Simulation summary

We ran rev-vdW-DF2 on a NO overlayer on the Al/Cu-terminated η2-CuAl(001) surface, indexed with b < c < a (A = 1.23 nm²) (remark: the surface itself rearranges) and found that its work function at a coverage of 4.1 per nm² is 5.30 eV and its mean atoms-in-molecules (Bader) net charge per adsorbate at 4.1 per square nanometre is -2.17 e.
We ran rev-vdW-DF2//r²SCAN+rVV10 on H-covered Rh(100) at a coverage of 27.9 H atoms/nm², starting from the clean surface (cell area 1.15 nm²) (remark: r2SCAN+rVV10 missed its lab check on level shifts; r2SCAN+rVV10's magnetism here may be an artefact) and found that its electronic work function is 5.03 eV and its change in work function from the unmodified surface is -0.35 eV.